First-principles data

[r2SCAN+rVV10] one adsorbed Cr atom on an Os(0001) substrate (remark: functionals disagree on its spin): distance to the nearest Os atom (at the easiest hop's saddle) = 2.54 Å, height above the clean surface's outermost atom (at the easiest hop's saddle) = 2.11 Å, Bader charge (at the easiest hop's saddle) = 0.70 e, magnitude of its Hirshfeld spin moment (at the easiest hop's saddle) = 4.14 μB
[PBEsol on rescaled r2SCAN geometries] hexagonal Al3Ir (space group P6_3/mmc), freestanding 0.64 nm (11-20) film, 3 atomic layers, 300 K, current along [0001] (remark: not checked against measurements): ballistic conductance per width (Fermi level shifted by -0.2 eV) = 3.93 G₀/nm, ballistic conductance per width (Fermi level shifted by -0.1 eV) = 3.45 G₀/nm, ballistic conductance per width (Fermi level shifted by +0.1 eV) = 3.54 G₀/nm, ballistic conductance per width (Fermi level shifted by +0.2 eV) = 3.09 G₀/nm
[DD-r2SCAN] monoclinic ZrO2, N_O–Ge_Zr, in its lowest form at each charge (remark: not checked against measurements): lowest principal value of the elastic dipole (positive if it expands the crystal) (charge +1, Fermi level at the valence band top) = -5.2 eV, middle principal value of the elastic dipole (positive if it expands the crystal) (charge +1, Fermi level at the valence band top) = -3.3 eV, highest principal value of the elastic dipole (positive if it expands the crystal) (charge +1, Fermi level at the valence band top) = 1.9 eV
[hybrid DFT (HSE06)] β-Ga2O3 (space group C2/m), Ca on Ga's site next to a vacancy of O, on the Ga site with 4 O neighbours at a mean 1.84 Å and the O site with 3 Ga neighbours at a mean 1.91 Å, net spin 1 μB at charge +2 and 0 μB at charge +1, in a metastable form at charge +1 (remark: the host also self-traps holes; from an extrapolated curve; such barriers missed their lab check, and real ones can be far lower): Marcus capture barrier (hole capture at charge +1) = 0.11 eV
[RPBE on r2SCAN geometries] HfO2, struck Hf lattice atom, monoclinic baddeleyite structure, axes a < b < c, β = 99°, bonded to 7 O, 192-atom cell at 0 K, kicked along [-1 0.71 -0.52], 22° from pointing at a bonded neighbour, on a line that passes 0.8 Å from the O atom 4.9 Å ahead, one trajectory after a recoil of 32.6 eV (remark: not checked against measurements): energy stored in the relaxed damage = 4.81 eV
[hybrid DFT (HSE06)] low quartz (SiO2), P_Si–Mg_Si, in its lowest form at each charge (remark: not checked against measurements): relaxation volume (charge -1, Fermi level at the valence band top) = 9.8 Å³, relaxation volume (charge -1, Fermi level at the conduction band bottom) = -7.0 Å³, slope of the formation energy with tensile biaxial strain in the (001) plane (charge -1, Fermi level at the valence band top) = -50 meV/%, slope of the formation energy with tensile strain under uniaxial stress along [100] (charge -1, Fermi level at the valence band top, minimum over orientations) = -54 meV/%, slope of the formation energy with tensile strain under uniaxial stress along [100] (charge -1, Fermi level at the valence band top, maximum over orientations) = 25 meV/%
[HSE06 on r2SCAN geometries] amorphous In-Ga-Zn oxide (In:Ga:Zn = 2:1:1), In atom (bonded to 6 O; to 7 O without the defect; 2.42 Å from the defect) at interstitial H (charge -1; as a hydroxyl; nearest metals Ga at 2.2 Å, Zn at 2.3 Å, In at 2.4 Å, In at 3.0 Å and In at 3.0 Å) (remark: such values missed their lab check, which had only other elements; a learned potential made the glass; it may ionize in a larger cell; metals trap two of the electrons, and in HSE06 such forms are almost never as stable as charge +1; the sign means little, as η is near 1): quadrupole coupling C_Q of ¹¹⁵In = -168 MHz
[PBEsol on rescaled r2SCAN geometries] Os2Al3 (space group I4/mmm), free-standing 2.83 nm thick (001) film, 20 atomic layers, both faces Al-terminated and cut 1.26 Å above the next Os layer, 300 K, current along [110] (remark: not checked against measurements): ballistic conductance per width (Fermi level shifted by -0.2 eV) = 28.8 G₀/nm, ballistic conductance per width (Fermi level shifted by -0.1 eV) = 23.2 G₀/nm, ballistic conductance per width (Fermi level shifted by +0.1 eV) = 17.6 G₀/nm, ballistic conductance per width (Fermi level shifted by +0.2 eV) = 15.5 G₀/nm